First-principles data

TASK on r²SCAN geometries predicts that GaP (F-43m) with S on 1.56% of the P sites (3.9×10²⁰ cm⁻³) (periodic array of neutral dopants, at the undoped r2SCAN lattice, no spin-orbit coupling) (remark: not checked against measurements) has an Ec(L) − E_CBM in the undoped host of 0.232 eV, a doping-induced shift of the L valley relative to the conduction band edge of 0.021 eV, a Γ-valley energy relative to the conduction band minimum in the undoped host of 0.797 eV and a doping-induced shift of the Γ valley relative to the conduction band edge of 0.036 eV.